DFT results

PBEsol run on Sr4CaS5 (I4/mmm, no. 139), H(i)⁰, simulation box of 30 atoms finished: net spin moment of the cell = 1 μB, largest spin moment on one atom = 0.411 μB
PBEsol run on Sr2MgS3 (P-3m1, no. 164), V(Sr)⁰, simulation box of 24 atoms (remark: doubtful: the moment doesn't fit the electron count, so bands are partly filled on this k-mesh) finished: net spin moment of the cell = 1.678 μB, largest spin moment on one atom = 0.196 μB
LDA run on HfGe3Si2N8 (C2/m, no. 12), C(N) (next to 1 Ge, 1 Hf and 2 Si), substituted fraction x = 1/16 (remark: doubtful: the moment doesn't fit the electron count, so bands are partly filled on this k-mesh) finished: net spin moment of the cell = 0.873 μB, largest spin moment on one atom = 0.279 μB
PBEsol run on Sn5Ge10Si (P3m1, no. 156), V(Ge)⁰ (site 8 of 10), simulation box of 48 atoms (remark: doubtful: the moment doesn't fit the electron count, so bands are partly filled on this k-mesh) finished: net spin moment of the cell = 0.639 μB, largest spin moment on one atom = 0.039 μB
LDA run on PbSnS2 (P2_1/c, no. 14), Al(Pb), substituted fraction x = 1/8 (remark: doubtful) finished: net spin moment of the cell = 0.231 μB, largest spin moment on one atom = 0.048 μB
rVV10 run on Ga4Al4Se7S (P3m1, no. 156), Se(Ga)⁰ (site 1 of 4), simulation box of 48 atoms (remark: doubtful: the moment doesn't fit the electron count, so bands are partly filled on this k-mesh) finished: net spin moment of the cell = 0.875 μB, largest spin moment on one atom = 0.194 μB
HSE06 run on 8H-silicon carbide (P6_3mc, no. 186), Cd(Si) (site 3 of 4), x_Cd = 3.12% (remark: doubtful) finished: net spin moment of the cell = 0.500 μB, largest spin moment on one atom = 0.087 μB
WC run on NiAg2Cu5 (R3m, no. 160), Li(Cu) (site 2 of 5), x_Li = 5% (remark: doubtful) finished: net spin moment of the cell = 0.780 μB
r²SCAN run on Y3CuSiSe7 (P6_3, no. 173), I(Se) (site 2 of 3), substituted fraction x = 1/14 (remark: doubtful) finished: net spin moment of the cell = 0.376 μB, largest spin moment on one atom = 0.071 μB
r²SCAN run on SnSb2Te4 (R-3m, no. 166), Co(Sn), substituted fraction x = 1/4 (remark: doubtful: the moment doesn't fit the electron count, so bands are partly filled on this k-mesh) finished: net spin moment of the cell = 2.406 μB, largest spin moment on one atom = 1.974 μB
r²SCAN run on Pt3Al (I4/mcm), Ni substituting for Al, 25% Ni (remark: doubtful) finished: net spin moment of the cell = 2.004 μB
PBEsol run on zinc tetraborate (ZnB4O7) (Cmcm, no. 63), Ge(B) (site 1 of 2), substituted fraction x = 1/16 finished: net spin moment of the cell = 0.999 μB, largest spin moment on one atom = 0.350 μB
PBEsol run on K2NaCuF6 (Fm-3m), Hg substituting for Cu, 1 in 4 finished: net spin moment of the cell = 7 μB, largest spin moment on one atom = 1.118 μB
WC run on SnO2 (P1), N substituting for O (site 6 of 8), 12.5% N finished: net spin moment of the cell = 1 μB
vdW-DF-cx run on ScIn3S6 (R3, no. 146), As(S) (site 2 of 2), substituted fraction x = 1/18 finished: net spin moment of the cell = 0.995 μB, largest spin moment on one atom = 0.285 μB
r2SCAN+rVV10 run on KAgRuF6 (P312, no. 149), He(i)⁰, simulation box of 27 atoms finished: net spin moment of the cell = 6 μB
r²SCAN run on cadmium cyanamide (CdCN2) (R-3m, no. 166), vanadium on the Cd site, x_V = 12.5% finished: net spin moment of the cell = 3 μB, largest spin moment on one atom = 2.425 μB
LDA run on Al8N7P (Cm, no. 8), V(Al)⁰ (site 2 of 8), simulation box of 32 atoms (remark: doubtful) finished: net spin moment of the cell = 0.055 μB, largest spin moment on one atom = 0.004 μB
TASK run on orthorhombic MgSiN2 (Pna21), Ni substituting for Si, 1 in 8 finished: net spin moment of the cell = 3.992 μB, largest spin moment on one atom = 1.944 μB
r2SCAN+rVV10 run on chalcopyrite cadmium germanium phosphide (I-42d, no. 122), Co(Cd), substituted fraction x = 1/10 finished: net spin moment of the cell = 3 μB, largest spin moment on one atom = 2.146 μB
r²SCAN run on CsRbMgSn (Amm2, no. 38), V(Mg)⁰, simulation box of 32 atoms finished: net spin moment of the cell = 2 μB, largest spin moment on one atom = 0.310 μB
r²SCAN run on TaMoReSe6, As substituting for Se (next to 1 Mo and 2 Re) in a sheet, 1 in 18 finished: net spin moment of the cell = 1 μB, largest spin moment on one atom = 0.299 μB
PBEsol run on silica (SiO2) (P1, no. 1), Au(Si) (site 2 of 4), substituted fraction x = 1/8 finished: net spin moment of the cell = 1.001 μB, largest spin moment on one atom = 0.432 μB, median energy of the optical transitions = 9.365 eV
PBEsol run on In4Ga3P3As4 (Cm, no. 8), P(Ga)⁰ (site 1 of 3), simulation box of 42 atoms (remark: doubtful: it relaxed to a cell whose proportions differ from the given one's by over 8%) finished: net spin moment of the cell = 0.222 μB, largest spin moment on one atom = 0.038 μB